Calculated properties

## MgO, O vacancy defect neighboring an O vacancy defect, charge +1, spin 1/2, about D2h symmetry, nucleus: Mg with 5 O at 2.05 to 2.10 Å, 3.09 Å from the atom with the most spin, mean of 4 alike
DD-PBE0 on HSE06 geometries results
CQ(²⁵Mg): 4.60 MHz
Voronoi spin population of the atom: 0.075 electrons